Computed values

Q: What does PBEsol give for CoPt₂ intermetallic in No. 189?
A: The density of states within about 0.4 eV of the Fermi level is 1.164 states/eV per atom and the largest spin moment on one atom is 2.053 μB.

Task: estimate the HISS result for W_{Mo} (site 3 of 3) in niobium molybdenum germanide (Nb₆Mo₅Ge) in No. 12 (on 1 of 10 sublattice sites).
Answer: density of states within about 0.4 eV of the Fermi level 0.453 states/eV per atom

Q: What does optPBE-vdW give for P_{B} in cobalt gallium boride (Co₂₁Ga₂B₆) in No. 225 (on 1 of 6 sublattice sites)?
A: The density of states within about 0.4 eV of the Fermi level is 1.173 states/eV per atom, the spin polarisation near the Fermi level is -38.88 %, the net spin moment of the cell is 18.92 μB and the largest spin moment on one atom is 1.608 μB.

Task: estimate the PBEsol result for a neutral Ge vacancy (next to 2 Ni and 7 Pt) in Pt5NiGe3 in Cm (27-atom cell).
Answer: density of states within about 0.4 eV of the Fermi level 0.536 states/eV per atom